Relaxed structures from a DFT study of these cases:
- an O vacancy with added H near the interface of amorphous Al2O3 on amorphous SiO2
- an O vacancy near the interface of amorphous Al2O3 on amorphous SiO2

They can include metastable forms and reference structures, such as a clean host or a free molecule. Learned potentials proposed many of the starting structures, and made any amorphous part.

A periodic cell (Al52HO147Si35, charge -1), relaxed in r2SCAN:
235
Lattice="11 0 0 0 11 0 0 0 24.3453" pbc="T T T"
Al 2.147 8.89 0.012
Al 5.396 1.389 0.19
O 0.83 2.024 0.16
Si 6.993 7.472 0.269
O 3.953 9.056 0.258
O 3.056 6.186 0.36
Si 8.731 5.227 0.451
Al 5.808 4.733 0.67
O 2.055 10.577 0.66
Al 0.379 0.4 0.829
Al 10.424 2.894 0.769
O 9.624 1.405 1.243
O 7.514 4.413 1.209
O 5.968 6.567 1.166
Al 9.772 7.786 1.205
O 8.021 8.346 1.25
Al 3.608 10.343 1.535
O 2.723 3.277 1.625
O 1.814 8.151 1.599
O 4.997 0.366 1.731
O 9.459 6.073 1.664
Al 2.398 6.512 1.912
Al 4.395 2.977 2.11
O 10.903 3.54 2.344
O 5.295 4.482 2.364
Al 8.484 1.271 2.56
O 10.48 8.54 2.566
O 0.429 10.929 2.591
O 1.207 5.511 2.711
O 7.422 10.87 2.746
Al 7.354 9.105 2.842
Al 1.183 9.3 2.84
Al 10.361 5.174 2.934
Al 5.406 6.699 2.93
Al 1.602 3.654 2.986
O 5.805 8.394 3.041
O 7.087 2.345 3.061
Al 7.123 4.208 3.071
O 2.977 10.008 3.143
Al 5.882 0.945 3.24
O 3.619 6.585 3.254
O 4.462 2.103 3.69
O 8.796 4.417 3.693
O 1.645 2.03 3.873
Al 0.256 0.987 3.989
O 9.501 1.384 4.014
O 6.479 5.709 4.054
O 8.387 8.428 4.091
O 2.711 4.133 4.347
O 10.232 6.286 4.302
Al 10.187 8.027 4.301
O 0.958 8.608 4.477
Al 3.834 10.347 4.635
O 5.53 10.875 4.657
Al 3.047 5.784 4.769
Al 3.136 2.411 4.942
Al 9.141 5.231 5.317
Al 9.333 2.357 5.48
O 10.868 3.16 5.499
O 0.214 10.958 5.496
O 2.983 0.583 5.596
O 3.556 8.856 5.576
O 4.415 5.717 5.829
Al 6.242 5.99 5.83
Al 7.89 8.265 5.801
Al 1.868 8.372 5.919
O 8.351 3.702 6.071
O 8.078 6.454 6.104
O 1.992 6.63 6.093
O 7.953 10.073 6.117
Al 6.482 0.079 6.199
O 6.122 7.76 6.228
O 9.845 8.393 6.173
Al 9.684 10.428 6.461
Al 1.593 0.19 6.583
O 6.547 1.722 6.586
O 3.493 3.024 6.666
O 10.323 5.457 6.697
O 9.41 1.223 6.817
Al 4.716 8.588 6.858
Al 10.967 3.895 7.043
O 6.101 4.657 7.099
Al 7.097 3.21 7.176
Al 4.325 4.577 7.273
O 1.69 9.533 7.327
O 5.578 10.056 7.254
Al 9.754 6.887 7.562
O 1.26 1.464 7.735
O 1.521 4.252 7.707
Al 1.803 5.97 7.782
Al 2.501 2.83 8.247
O 10.136 10.462 8.207
O 3.494 5.883 8.34
Al 10.49 1.304 8.353
O 10.118 3.104 8.411
O 0.424 6.958 8.441
O 8.747 8.112 8.52
O 3.993 8.761 8.506
O 8.706 5.684 8.764
O 7.349 3.291 8.983
O 4.237 3.622 8.978
Al 2.416 9.388 8.989
Al 5.707 9.615 8.986
Al 8.935 9.7 9.235
O 7.322 10.392 9.323
Al 8.973 4.041 9.369
Al 7.733 6.995 9.418
O 6.213 7.929 9.648
O 5.052 0.119 9.716
Al 5.81 3.65 9.845
O 1.914 2.74 9.947
O 2.418 10.855 9.961
Al 3.683 5.342 10.129
O 10.821 1.024 10.198
O 1.729 5.462 10.226
Al 0.652 6.881 10.213
O 1.876 8.213 10.289
O 5.598 5.29 10.409
Al 6.663 0.639 10.517
Al 1.574 1.243 10.804
O 8.283 1.223 10.947
O 9.782 4.153 10.916
O 9.502 9.86 10.857
O 5.904 2.398 11.116
O 3.989 6.876 11.117
Al 4.012 10.819 11.095
Si 9.641 0.407 11.226
O 7.772 6.739 11.155
Al 5.844 6.968 11.238
O 10.314 7.248 11.201
Al 1.5 3.96 11.296
Si 2.906 7.981 11.61
O 3.317 4.145 11.689
O 3.661 9.324 11.882
O 5.81 10.891 11.942
O 3.097 0.999 12.039
O 0.934 2.354 12.201
Si 9.047 7.068 12.164
O 7.588 3.968 12.252
Si 9.17 4.281 12.411
Si 6.433 2.942 12.609
O 10.174 0.614 12.742
O 0.91 4.921 12.669
O 1.986 7.366 12.768
O 6.004 7.728 12.828
O 9.256 5.745 13.069
O 8.568 8.23 13.181
Si 10.785 2.004 13.329
O 5.31 3.845 13.346
Si 3.706 4.016 13.28
O 9.721 3.184 13.429
Si 6.08 0.22 13.504
O 6.849 1.665 13.518
Si 1.666 5.978 13.587
Si 3.228 1.098 13.675
Si 7.07 8.382 13.841
O 3.102 2.68 14.002
O 3.108 5.315 14.047
O 6.866 9.99 14.149
O 4.633 0.485 14.177
O 2.094 0.179 14.36
O 0.762 6.424 14.827
O 0.183 1.763 14.87
O 7.031 7.709 15.316
Si 1.09 0.621 15.558
O 0.219 10.413 16.137
Si 0.098 6.496 16.278
O 9.894 5.43 16.478
O 10.496 7.977 16.541
O 1.992 1.26 16.717
Si 6.91 7.785 16.925
Si 10.76 9.377 17.295
O 1.236 6.164 17.361
O 5.484 7.152 17.366
O 7.114 9.364 17.389
O 8.218 1.13 17.585
O 7.917 6.713 17.6
O 1.683 3.608 17.748
Si 8.936 5.481 17.793
O 8.289 3.971 17.922
O 3.178 8.039 17.87
Si 1.92 2.062 18.102
O 9.481 9.922 18.097
Si 8.004 10.553 18.122
Si 1.928 5.095 18.337
O 3.508 5.489 18.374
Si 4.262 6.943 18.376
O 0.858 9.174 18.443
Si 8.095 2.48 18.556
O 3.32 1.932 18.905
Si 2.359 8.941 18.917
O 0.796 1.329 19.047
O 3.125 10.347 18.974
O 9.82 5.948 19.075
O 6.59 2.298 19.159
O 7.339 10.801 19.594
O 9.139 2.353 19.814
O 1.186 5.115 19.78
Si 3.456 0.632 19.871
O 4.708 7.244 19.918
Si 6.433 1.036 20.184
O 4.941 0.511 20.384
Si 10.741 5.584 20.366
O 2.372 8.194 20.351
Si 0.821 1.129 20.683
O 2.355 0.751 21.068
Si 3.688 7.638 21.143
Si 9.797 2.94 21.195
O 9.798 4.531 21.154
O 10.777 0.075 21.291
O 0.371 2.55 21.285
O 0.085 6.665 21.477
O 6.822 1.59 21.621
O 9.916 8.81 22.03
O 4.324 8.87 21.989
O 3.386 6.364 22.062
O 9.078 2.364 22.514
Si 9.966 10.34 22.51
Si 0.028 7.787 22.616
O 8.449 10.863 22.67
Si 7.841 1.352 22.838
O 1.497 8.416 22.872
O 2.513 4.1 23.205
Si 4.997 9.414 23.348
Si 3.476 5.376 23.357
O 5.242 10.969 23.429
O 5.031 4.915 23.513
O 6.308 8.473 23.596
H 3.472 1.581 23.849
O 7.936 6.338 23.893
O 10.662 10.389 23.961
O 10.521 7.355 24.082
O 7.116 1.679 24.221
O 9.78 4.218 24.208
Al 2.433 2.743 24.255

A periodic cell (Al52HO147Si35, charge +1), relaxed in r2SCAN:
235
Lattice="11 0 0 0 11 0 0 0 24.3453" pbc="T T T"
Al 5.393 1.099 0.009
Al 2.522 2.771 0.027
O 0.931 2.044 0.206
Si 7.045 7.477 0.252
O 3.857 9.01 0.259
Si 8.841 5.248 0.368
O 3.112 6.083 0.388
Al 5.962 4.845 0.588
O 2.258 10.816 0.718
Al 10.495 2.913 0.759
Al 0.523 0.481 1.003
O 7.63 4.419 1.135
O 6.017 6.568 1.186
Al 9.858 7.819 1.165
O 8.081 8.359 1.198
O 9.752 1.413 1.312
O 1.744 8.232 1.524
O 9.539 6.093 1.604
Al 3.721 10.293 1.569
O 5.015 0.522 1.671
O 2.773 3.247 1.721
Al 2.386 6.595 1.847
O 5.447 4.096 2.077
O 10.924 3.594 2.33
Al 8.567 1.268 2.599
O 10.48 8.581 2.579
O 7.471 10.892 2.681
O 0.566 10.96 2.711
Al 4.101 3.428 2.845
O 1.27 5.55 2.777
Al 7.43 9.145 2.792
Al 10.349 5.214 2.929
Al 5.418 6.881 2.903
O 5.813 8.553 2.893
Al 1.214 9.287 2.898
O 7.158 2.326 3.042
Al 1.559 3.688 3.013
Al 7.177 4.168 2.967
Al 5.924 0.973 3.232
O 3.651 6.648 3.18
O 3.064 9.935 3.156
O 8.793 4.46 3.645
O 4.526 2.078 3.853
O 6.326 5.652 3.89
O 1.663 2.126 3.999
Al 0.303 1.002 4.11
O 9.552 1.37 4.054
O 3.016 4.155 4.111
O 8.373 8.405 4.059
O 10.25 6.285 4.301
Al 10.182 8.021 4.312
O 0.975 8.573 4.5
O 5.563 10.84 4.615
Al 3.049 5.86 4.719
Al 3.888 10.252 4.672
Al 3.165 2.244 5.072
Al 9.146 5.207 5.308
Al 9.33 2.337 5.521
O 10.846 3.192 5.493
O 0.234 10.926 5.548
O 2.986 0.484 5.622
O 3.557 8.773 5.599
Al 6.215 5.956 5.736
O 4.39 5.726 5.787
Al 7.878 8.228 5.778
O 8.003 6.4 5.949
O 8.334 3.683 6.029
Al 1.858 8.323 5.965
O 1.97 6.569 6.074
O 6.098 7.739 6.142
O 7.964 10.043 6.092
Al 6.497 0.043 6.188
O 9.83 8.353 6.162
O 6.554 1.697 6.529
Al 9.678 10.405 6.493
O 3.451 3.033 6.637
Al 1.597 0.124 6.658
O 10.296 5.465 6.694
O 9.415 1.201 6.835
Al 4.723 8.524 6.895
O 6.075 4.621 7
Al 7.079 3.192 7.143
Al 10.953 3.908 7.058
O 5.576 10.02 7.225
Al 4.316 4.579 7.253
O 1.692 9.477 7.361
Al 9.807 6.895 7.606
O 1.27 1.456 7.733
O 1.52 4.237 7.696
Al 1.819 5.945 7.829
O 10.151 10.444 8.22
Al 2.499 2.825 8.277
O 3.524 5.883 8.313
Al 10.497 1.296 8.383
O 10.102 3.098 8.397
O 0.451 6.967 8.433
O 8.758 8.114 8.501
O 3.996 8.761 8.52
O 8.704 5.681 8.72
O 7.325 3.3 8.941
O 4.226 3.586 8.922
Al 2.43 9.387 9.032
Al 5.708 9.627 8.979
Al 8.935 9.695 9.254
O 7.324 10.395 9.304
Al 8.953 4.039 9.361
Al 7.733 6.99 9.383
O 6.213 7.917 9.572
O 5.053 0.135 9.695
Al 5.789 3.64 9.822
O 1.901 2.737 9.954
O 2.424 10.879 9.953
Al 3.677 5.356 10.133
O 10.828 1.025 10.206
O 1.738 5.462 10.153
Al 0.662 6.886 10.224
O 1.872 8.219 10.297
O 5.572 5.288 10.356
Al 6.665 0.655 10.503
Al 1.575 1.245 10.839
O 8.287 1.244 10.907
O 9.786 4.16 10.89
O 9.493 9.873 10.869
O 5.893 2.408 11.096
O 7.752 6.721 11.111
O 3.98 6.887 11.092
O 10.281 7.254 11.137
Al 4.028 10.85 11.101
Si 9.633 0.422 11.232
Al 5.835 6.974 11.176
Al 1.486 3.966 11.28
Si 2.916 8 11.613
O 3.305 4.167 11.667
O 3.671 9.342 11.852
O 5.803 10.925 11.927
O 3.073 0.991 12.065
Si 9.028 7.073 12.12
O 0.927 2.375 12.213
O 7.59 3.978 12.199
Si 9.168 4.295 12.387
Si 6.429 2.968 12.588
O 0.888 4.978 12.597
O 10.158 0.638 12.744
O 5.979 7.804 12.711
O 1.982 7.396 12.758
O 9.245 5.763 13.034
O 8.551 8.255 13.105
Si 10.772 2.023 13.34
O 5.309 3.887 13.308
Si 3.702 4.046 13.265
O 9.717 3.213 13.421
Si 6.087 0.248 13.491
O 6.854 1.694 13.495
Si 1.638 6.004 13.559
Si 3.234 1.124 13.703
Si 7.048 8.408 13.746
O 3.113 2.711 13.995
O 3.073 5.334 14.023
O 6.876 10.007 14.107
O 4.649 0.513 14.175
O 2.128 0.235 14.456
O 0.692 6.445 14.765
O 0.162 1.772 14.88
O 6.959 7.636 15.162
Si 1.054 0.64 15.603
O 0.215 10.372 16.098
Si 0.011 6.503 16.208
O 9.829 5.403 16.387
O 10.395 7.972 16.505
Si 6.86 7.787 16.76
O 1.816 1.265 16.864
O 7.153 9.374 17.101
O 1.172 6.217 17.28
O 5.411 7.283 17.267
Si 10.719 9.36 17.259
O 7.807 6.682 17.463
O 8.134 1.161 17.554
Si 8.837 5.47 17.676
O 1.741 3.683 17.792
O 8.163 3.975 17.88
Si 7.948 10.535 17.941
O 3.233 8.332 17.958
O 9.448 9.973 18.03
Si 1.917 2.143 18.193
Si 1.897 5.21 18.289
O 3.449 5.672 18.291
Si 4.236 7.103 18.327
O 0.786 9.14 18.441
Si 8.067 2.488 18.552
O 3.373 1.911 18.87
O 9.738 5.997 18.925
Si 2.251 8.994 19.05
O 0.841 1.588 19.306
O 7.142 10.604 19.346
O 6.689 2.227 19.398
O 2.791 10.432 19.503
O 9.235 2.464 19.705
O 1.138 5.279 19.733
O 4.717 7.234 19.889
Si 3.427 0.797 20.046
Si 6.466 0.811 20.177
Si 10.667 5.765 20.223
O 2.295 7.996 20.332
O 4.923 0.559 20.486
Si 0.901 1.386 20.925
Si 9.622 3.149 21.13
O 9.798 4.721 21.082
Si 3.646 7.503 21.09
O 2.492 1.325 21.295
O 10.862 6.969 21.256
O 0.237 0.055 21.564
O 7.121 0.763 21.631
O 0.061 2.575 21.612
O 3.411 6.231 22.043
O 4.228 8.73 21.974
O 8.473 2.882 22.236
O 9.83 9.058 22.262
Si 10.943 7.881 22.557
Si 7.884 1.5 22.81
O 1.446 8.427 22.849
Si 10.286 10.508 22.752
O 9.116 0.518 23.169
O 2.519 4.027 23.235
Si 4.884 9.236 23.323
O 5.146 10.792 23.318
Si 3.497 5.298 23.361
O 5.034 4.753 23.536
O 6.257 8.404 23.597
O 7.923 6.309 23.855
O 10.464 7.29 23.991
O 6.933 1.807 24.089
H 4.027 2.043 24.092
O 9.868 4.195 24.144
O 0.048 10.22 24.206
Al 1.924 9.176 24.313

A periodic cell (Al52HO147Si35, charge -1), relaxed in r2SCAN:
235
Lattice="11 0 0 0 11 0 0 0 24.3453" pbc="T T T"
Al 2.317 8.466 0.036
O 1.026 1.948 0.266
O 2.856 6.37 0.251
Si 7.062 7.392 0.253
O 4.105 8.841 0.333
Si 8.812 5.154 0.477
O 2.176 10.305 0.579
Al 0.683 0.27 0.732
Al 10.552 2.838 0.757
Al 5.838 4.646 0.788
O 9.499 1.544 1.177
H 5.213 2.963 1.162
O 6.036 6.528 1.176
Al 9.799 7.769 1.23
O 8.047 8.303 1.247
O 7.575 4.376 1.274
Al 3.705 10.226 1.49
O 4.97 0.421 1.65
O 2.809 3.413 1.67
O 9.543 6.03 1.686
O 1.807 8.047 1.696
Al 2.42 6.444 1.972
O 10.992 3.553 2.325
Al 8.486 1.304 2.527
O 0.556 10.953 2.521
Al 4.268 3.342 2.626
O 5.402 4.666 2.56
O 10.483 8.594 2.568
O 7.431 10.879 2.687
Al 7.374 9.11 2.82
Al 1.23 9.289 2.827
O 1.3 5.482 2.943
Al 1.633 3.619 3.004
Al 10.415 5.148 2.99
Al 5.517 6.648 2.957
Al 5.892 0.931 3.15
O 7.095 2.357 3.098
Al 7.242 4.206 3.14
O 5.842 8.367 3.05
O 3.042 9.964 3.111
O 3.697 6.559 3.231
O 8.913 4.334 3.75
O 4.528 2.04 3.766
Al 0.294 0.968 3.937
O 1.68 2.048 3.938
O 9.552 1.386 3.965
O 6.688 5.75 4.148
O 8.393 8.461 4.096
O 3.053 4.044 4.163
O 10.196 6.329 4.295
Al 10.195 8.072 4.297
O 0.986 8.609 4.468
Al 3.887 10.285 4.607
O 5.568 10.847 4.607
Al 3.101 5.748 4.722
Al 3.196 2.305 4.995
Al 9.159 5.268 5.341
Al 9.374 2.419 5.397
O 10.908 3.232 5.458
O 0.245 10.959 5.451
O 3.026 0.518 5.594
O 3.582 8.807 5.562
O 4.463 5.693 5.801
Al 7.916 8.306 5.81
Al 6.298 6.001 5.885
Al 1.893 8.329 5.899
O 2.022 6.572 6.044
O 8.373 3.727 6.085
O 7.957 10.109 6.119
Al 6.476 0.097 6.167
O 8.156 6.509 6.209
O 9.868 8.457 6.15
O 6.154 7.764 6.25
Al 9.697 10.465 6.415
Al 1.608 0.154 6.564
O 6.526 1.737 6.587
O 3.487 3.024 6.649
O 9.456 1.271 6.742
O 10.369 5.473 6.694
Al 4.733 8.583 6.857
Al 10.976 3.898 7.035
O 6.126 4.663 7.133
Al 7.123 3.205 7.179
O 5.57 10.072 7.228
Al 4.342 4.574 7.267
O 1.704 9.501 7.307
Al 9.739 6.889 7.542
O 1.282 1.449 7.704
O 1.532 4.236 7.701
Al 1.802 5.956 7.757
Al 2.509 2.818 8.247
O 10.126 10.498 8.166
Al 10.503 1.315 8.318
O 3.497 5.876 8.317
O 10.13 3.108 8.399
O 0.44 6.969 8.412
O 8.761 8.124 8.506
O 4.005 8.76 8.499
O 8.732 5.686 8.774
O 7.367 3.286 8.986
O 4.239 3.605 8.954
Al 2.422 9.378 8.979
Al 5.71 9.628 8.965
Al 8.934 9.721 9.195
O 7.32 10.407 9.297
Al 8.988 4.04 9.371
Al 7.753 7.006 9.409
O 6.226 7.932 9.621
O 5.046 0.121 9.706
Al 5.815 3.651 9.827
O 1.913 2.727 9.939
O 2.417 10.848 9.949
Al 3.673 5.34 10.118
O 10.822 1.027 10.173
O 1.725 5.455 10.204
Al 0.651 6.879 10.187
O 1.875 8.21 10.278
O 5.587 5.288 10.386
Al 6.659 0.645 10.502
Al 1.57 1.231 10.8
O 9.505 9.86 10.816
O 8.281 1.222 10.931
O 9.803 4.135 10.914
O 5.901 2.402 11.1
O 7.768 6.726 11.14
O 3.983 6.876 11.097
Al 4.011 10.815 11.09
Si 9.64 0.405 11.197
Al 5.84 6.97 11.202
O 10.31 7.237 11.176
Al 1.488 3.952 11.281
Si 2.901 7.977 11.601
O 3.308 4.143 11.673
O 3.655 9.32 11.874
O 5.804 10.899 11.928
O 3.083 0.98 12.044
Si 9.046 7.058 12.145
O 0.928 2.342 12.196
O 7.595 3.966 12.229
Si 9.177 4.271 12.404
Si 6.431 2.949 12.592
O 0.899 4.913 12.648
O 10.169 0.597 12.714
O 1.979 7.359 12.755
O 5.994 7.755 12.776
O 9.257 5.738 13.054
O 8.564 8.226 13.153
Si 10.774 1.981 13.319
O 5.307 3.856 13.323
Si 3.701 4.018 13.265
O 9.718 3.171 13.424
Si 6.082 0.227 13.489
O 6.847 1.674 13.502
Si 1.648 5.971 13.571
Si 3.227 1.095 13.679
Si 7.06 8.389 13.798
O 3.105 2.68 13.991
O 3.092 5.311 14.032
O 6.878 9.996 14.12
O 4.639 0.486 14.17
O 2.11 0.185 14.399
O 0.721 6.405 14.797
O 0.146 1.712 14.859
O 6.984 7.691 15.257
Si 1.071 0.604 15.577
Si 0.015 6.489 16.229
O 0.25 10.36 16.155
O 9.824 5.407 16.434
O 10.381 7.964 16.452
O 1.902 1.287 16.756
Si 6.846 7.783 16.863
O 1.147 6.211 17.332
O 5.408 7.174 17.299
Si 10.695 9.321 17.268
O 7.064 9.363 17.306
O 7.832 6.698 17.543
O 8.165 1.133 17.554
O 1.609 3.656 17.732
Si 8.858 5.473 17.745
O 8.195 3.971 17.889
O 3.158 8.13 17.89
O 9.424 9.922 18.038
Si 1.829 2.117 18.123
Si 7.946 10.546 18.058
Si 1.836 5.145 18.314
O 3.415 5.538 18.32
Si 4.205 6.972 18.333
Si 8 2.478 18.529
O 0.724 8.991 18.452
O 3.235 1.955 18.909
O 9.745 5.979 19.009
Si 2.233 8.901 18.959
O 0.695 1.457 19.105
O 6.485 2.251 19.098
O 2.795 10.389 19.086
O 7.256 10.756 19.52
O 9.019 2.395 19.806
O 1.095 5.17 19.76
Si 3.313 0.668 19.899
O 4.681 7.181 19.882
Si 6.316 0.966 20.1
O 4.827 0.407 20.262
Si 10.641 5.653 20.329
O 2.328 8.08 20.349
Si 0.716 1.245 20.741
O 2.271 0.928 21.131
O 9.669 4.62 21.105
Si 3.647 7.496 21.113
Si 9.616 3.032 21.196
O 10.708 0.131 21.303
O 0.178 2.619 21.379
O 10.963 6.754 21.429
O 6.674 1.481 21.547
O 3.361 6.19 22.001
O 4.285 8.658 22.034
O 9.864 8.891 22.1
O 8.778 2.555 22.477
Si 10.986 7.836 22.62
Si 9.912 10.43 22.556
O 8.415 0.001 22.767
Si 7.65 1.43 22.82
O 1.492 8.36 22.887
O 2.446 4.05 23.334
Si 5.036 9.215 23.338
O 5.185 10.773 23.341
Si 3.384 5.335 23.389
O 6.4 8.344 23.515
O 4.909 4.892 23.727
O 8.006 6.245 23.909
O 10.662 10.476 23.967
O 6.762 1.792 24.099
O 10.508 7.366 24.087
O 9.885 4.181 24.221
Al 5.058 1.275 24.287
Al 2.721 2.62 24.31

A periodic cell (Al52HO147Si35, charge +3), relaxed in r2SCAN:
235
Lattice="11 0 0 0 11 0 0 0 24.3453" pbc="T T T"
Al 2.579 2.793 0.102
Si 6.93 7.204 0.202
O 0.982 2 0.324
O 3.762 9.297 0.32
Si 8.759 5.077 0.392
O 3.166 6.255 0.444
Al 6.414 0.455 0.658
Al 5.9 4.627 0.671
Al 10.573 2.955 0.791
Al 0.229 0.516 0.929
O 7.948 8.209 1.046
Al 9.738 7.694 1.148
O 7.586 4.213 1.184
O 9.753 1.453 1.327
O 6.038 6.36 1.304
O 9.415 5.997 1.605
O 1.753 8.199 1.565
O 2.688 3.382 1.816
Al 2.329 6.531 1.914
O 5.171 0.383 1.957
Al 4.341 9.802 1.977
O 7.631 10.789 2.041
O 5.415 3.979 2.218
O 10.832 3.596 2.388
O 10.376 8.594 2.492
Al 8.539 1.245 2.573
O 5.624 8.621 2.552
Al 7.391 9.111 2.558
O 0.65 10.928 2.551
O 1.14 5.576 2.795
Al 5.347 6.818 2.91
Al 1.201 9.244 2.883
Al 3.96 3.558 2.975
Al 10.243 5.205 2.985
O 7.109 2.192 3.148
Al 1.435 3.712 3.115
Al 7.115 4.136 3.051
O 3.593 6.628 3.241
O 3.075 9.899 3.181
Al 5.668 1.177 3.5
O 8.715 4.423 3.699
O 6.27 5.671 3.917
O 8.151 8.43 3.935
Al 0.305 0.899 4.035
O 9.56 1.332 3.996
O 1.565 2.113 4.045
O 4.365 2.212 4.002
O 2.827 4.213 4.239
O 10.104 6.343 4.293
Al 10.075 8.079 4.258
O 0.924 8.522 4.45
O 5.466 10.832 4.642
Al 3.765 10.263 4.79
Al 2.934 5.91 4.857
Al 3 2.285 5.187
Al 9.331 2.438 5.416
O 10.754 3.463 5.387
Al 9.081 5.266 5.377
O 0.238 10.898 5.493
O 2.902 0.51 5.688
Al 7.803 8.294 5.737
O 3.424 8.776 5.665
O 4.347 5.716 5.791
Al 6.156 6.001 5.767
O 7.912 6.47 5.928
O 8.282 3.705 6.041
Al 1.698 8.321 6.016
O 9.718 8.598 5.955
O 5.982 7.797 6.085
O 7.844 10.121 6.052
O 1.878 6.591 6.19
Al 6.392 0.067 6.261
Al 9.594 10.445 6.414
O 6.44 1.744 6.46
Al 1.508 0.102 6.717
O 9.442 1.274 6.705
O 3.436 3.038 6.708
O 10.192 5.563 6.778
Al 10.905 3.999 7.041
O 6.051 4.654 7.018
Al 4.611 8.502 6.962
Al 7.028 3.2 7.137
Al 4.296 4.614 7.284
O 5.46 10.023 7.25
O 1.562 9.46 7.43
O 1.492 4.263 7.647
O 1.196 1.503 7.694
Al 9.777 6.745 7.976
Al 1.816 5.938 8.068
O 10.028 10.515 8.167
Al 10.434 1.343 8.337
Al 2.442 2.852 8.272
O 3.591 5.98 8.285
O 10.05 3.144 8.365
O 8.708 8.096 8.517
O 3.897 8.798 8.58
O 0.401 6.908 8.66
O 8.591 5.651 8.848
O 7.279 3.258 8.933
O 4.201 3.679 8.967
Al 5.621 9.673 9.018
Al 2.318 9.346 9.131
Al 8.888 9.713 9.253
O 7.269 10.412 9.294
Al 8.895 3.982 9.419
Al 7.612 7.012 9.425
O 6.124 7.963 9.595
O 5.031 0.263 9.651
Al 5.78 3.671 9.84
O 1.889 2.749 9.937
O 2.346 10.899 9.95
O 1.851 5.409 9.952
Al 3.752 5.376 10.093
O 10.803 1.1 10.169
O 5.622 5.34 10.343
O 1.84 8.161 10.45
Al 6.653 0.72 10.479
Al 0.679 6.734 10.537
Al 1.527 1.285 10.836
O 8.276 1.346 10.84
O 9.782 4.192 10.914
O 9.454 9.968 10.859
Al 4.008 10.954 11.038
O 5.867 2.467 11.126
O 10.191 7.367 11.118
Si 9.611 0.517 11.201
Al 1.542 4.027 11.212
O 3.961 6.847 11.168
O 7.684 6.807 11.156
Al 5.8 7.024 11.243
O 3.825 9.373 11.648
O 3.306 4.173 11.662
Si 2.995 8.059 11.668
O 5.817 10.99 11.898
O 3.014 1.02 12.038
Si 8.978 7.16 12.139
O 0.927 2.56 12.216
O 7.583 4.006 12.224
O 0.992 5.543 12.175
Si 9.144 4.36 12.409
Si 6.407 3.011 12.618
O 10.168 0.779 12.698
O 5.916 7.848 12.771
O 9.241 5.834 13.022
O 2.223 7.67 13.016
O 8.503 8.319 13.142
O 5.292 3.946 13.329
Si 3.684 4.043 13.261
Si 10.791 2.132 13.356
Si 6.074 0.28 13.476
O 6.832 1.734 13.515
O 9.774 3.353 13.475
Si 1.694 6.21 13.513
Si 3.211 1.125 13.678
Si 7.001 8.45 13.791
O 3.112 2.708 13.99
O 2.961 5.298 13.981
O 4.619 0.51 14.131
O 6.839 10.048 14.133
O 2.086 0.221 14.378
O 0.65 6.438 14.685
O 0.208 1.828 14.88
O 6.915 7.643 15.184
Si 1.102 0.676 15.586
O 0.241 10.448 16.137
Si 0.175 6.471 16.22
O 10.013 5.355 16.417
O 10.658 7.954 16.619
O 2.015 1.286 16.761
Si 6.974 7.753 16.783
O 7.33 9.326 17.1
O 1.432 6.111 17.158
Si 10.88 9.394 17.313
O 7.934 6.588 17.354
O 5.58 7.307 17.451
O 8.264 1.083 17.585
Si 8.956 5.394 17.648
O 2.128 3.659 17.827
O 8.318 3.886 17.891
O 3.352 8.338 18.019
Si 8.096 10.462 17.976
Si 2.276 2.097 18.113
O 9.589 9.899 18.124
Si 2.111 5.2 18.288
O 3.626 5.727 18.468
Si 4.382 7.166 18.472
O 1.002 9.365 18.468
Si 8.295 2.403 18.579
O 3.748 1.771 18.744
O 9.792 5.952 18.927
Si 2.424 9.071 19.105
O 1.201 1.567 19.238
O 7.281 10.496 19.381
O 7.042 2.136 19.608
O 9.569 2.367 19.62
O 3.147 10.405 19.633
O 1.236 5.283 19.669
Si 3.799 0.807 20.046
O 4.804 7.41 20.049
Si 10.755 5.694 20.176
Si 6.794 0.698 20.329
O 2.331 8.066 20.392
O 5.236 0.607 20.704
Si 1.281 1.409 20.841
Si 9.893 3.022 21.067
O 9.986 4.597 21.061
O 2.858 1.472 21.231
O 10.831 6.905 21.224
Si 3.67 7.621 21.195
O 0.743 10.988 21.445
O 0.342 2.484 21.573
O 7.567 0.45 21.738
O 3.524 6.318 22.134
O 4.108 8.947 22.11
O 8.768 2.677 22.182
O 10.162 9.114 22.282
Si 10.991 7.729 22.556
Si 10.841 10.489 22.651
Si 8.318 1.301 22.858
O 1.536 8.04 22.913
H 4.046 1.585 23.212
O 9.729 0.497 23.263
O 2.405 4.163 23.413
Si 3.476 5.361 23.44
Si 4.949 9.165 23.433
O 4.957 4.688 23.642
O 5.89 7.852 23.565
O 7.837 6.07 23.827
O 5.904 10.356 23.817
O 10.364 7.258 23.976
O 9.858 4.132 24.138
O 0.778 10.269 24.118
O 7.441 1.566 24.196
O 3.887 1.687 24.159
Al 2.028 8.863 24.294
